Simulation summary

Compound	Space group	System	Method	Remark	Result
Ta$_8$Mo	I4/mmm, no. 139	point defect $\mathrm{H_{i}}^{0}$, 27-atom cell, from the pure elements	GGA-PBEsol	-	E$_f$ -0.50 eV
CoNi$_2$Si$_3$	P4/mmm, no. 123	-	GFN1-xTB (tight binding)	doubtful: it relaxed to a cell whose proportions differ from the given one's by over 8%	atomic volume 12.1 A^3/atom
Fe3PtNi2	P4/mmm	(110) surface, 5.5 Å film	HSE06 hybrid DFT	-	density of states within about 0.2 eV of the Fermi energy 0.384 states/eV per atom; maximum site-projected spin moment 3.471 μ_B
La$_5$PdCu$_2$	Fmmm, no. 69	-	r2SCAN meta-GGA	-	density of states within about 0.4 eV of the Fermi energy 1.165 states/eV per atom